Calculated properties

With LAK with a full core hole on r2SCAN geometries, we obtain for an O atom (of a hydroxyl; neighbours Zn at 2.02 Å (which has 4 O), Ga at 2.16 Å (5 O), In at 2.32 Å (6 O); H at 0.991 Å; 0.99 Å from the defect) at interstitial H (charge +1; as a hydroxyl; nearest metals Zn at 2.4 Å, Zn at 2.5 Å, In at 2.6 Å, Ga at 2.9 Å and In at 3.0 Å) in amorphous InGaZnO4 (cooled at 3 K/ps) (remark: such values missed their lab check; a learned potential made the glass; includes a lasting rearrangement of the glass) an oxygen K-edge absorption threshold shift ΔE relative to the same atom in the absence of the defect of 1.70 eV and an O K-edge NEXAFS centroid shift referenced to the same atom without the defect of 0.91 eV.